compound & system & functional & zero-point energy correction [eV] \\
\hline
gaseous V(O)Me2⁺ & singlet, cation of: dimethyloxovanadium & ωB97X-D3(BJ) & 2.016 \\
gaseous PMe2(NHMe) & name: dimethyl(methylamino)phosphine & ωB97X-D3(BJ) & 3.571 \\